Calculated properties

| compound | functional | remark | penetration barrier through the sheet from the landing site [eV] |
|---|---|---|---|
| lone Ti atom on free-standing graphene with a single C vacancy, strained by +4% biaxially | HSE06+rVV10 on r²SCAN+rVV10 geometries | not checked against measurements; the saddle is unconfirmed; leaving the opening costs more | 2.65 |